Calculations on an In atom (with a share of the trapped electrons; neighbours O at 2.19, 2.24, 2.27, 2.58 and 2.64 Å; nearest metal In at 3.08 Å; 1.48 Å from the defect) at an O vacancy (charge 0; the missing O was bonded to 3 In and 1 Ga; nearest metals In at 1.5 Å, In at 2.4 Å, Ga at 2.5 Å, In at 2.6 Å and In at 2.8 Å) in amorphous In-Ga mixed oxide with a molar In-to-Ga ratio of 3:1 with DFT-r2SCAN (remark: such values missed their lab check, which had only other elements; a learned potential made the glass; it may ionize in a larger cell; includes a lasting rearrangement of the glass) yield a C_Q (e²qQ/h) of ¹¹⁵In of 233 MHz and a quadrupole asymmetry parameter η of 0.50.
With r²SCAN+rVV10, we obtain for the band of the O-H stretch of OH bonded to two Hf (one mode per cell) at the reacting site after the step O-H* + O-MoO2Cl* → (O)2MoO2* + HCl (earlier: MoO2Cl2 binds at O-H and loses Cl as HCl) on HfO$_{2}$($\bar{1}$11) (monoclinic, hydroxylated, terminal OH 2.3/nm², bridging OH 2.3/nm²) (in-plane cell area of 1.3 nm²) (remark: other bonds also changed, which the equation doesn't show; the product may have lower forms) a mean bond length ⟨r⟩ of the stretching bonds of 0.960 angstrom and a longitudinal Cartesian force constant between the bonded atoms of 50.5 eV/Å².
Calculations on the band of the antisymmetric Si-O stretch of O bonded to two Si (one mode per cell) at the reacting site before the step Si-O-H* + HfCl4 → Si-O-HfCl3* + HCl (earlier: SiCl4 binds at O-H and loses Cl as HCl, then H2O replaces the grafted group's Cl with OH, releasing HCl (three times)) on alpha-cristobalite SiO$_{2}$ (101) surface carrying 4.9 × 10¹⁴ single silanols/cm² (in-plane cell area of 1.6 nm²) with DFT-PBEsol yield a mean bond length ⟨r⟩ of the stretching bonds of 1.616 angstrom.
Calculations on Mo-for-Si substitution at the Ru(0001)/Si-terminated CoSi$_{2}$(111) CSL interface (interfacial solute density of one atom per 0.86 nm², 7:13 surface cells in coincidence at 5.2°, ruthenium layer strained by 2% and 2%) with DFT-r2SCAN (remark: this method missed its lab check; an idealized interface, with no sites tried inside the Ru; the conductor would break within itself first) yield a Rice-Wang strengthening energy per solute atom (positive = strengthening, negative = embrittling), solute remaining on the CoSi$_{2}$ surface of -0.34 eV and a solute effect on work of separation, ΔW$_{sep}$ per unit area, solute on the CoSi$_{2}$ cleavage surface of -0.06 J m-2.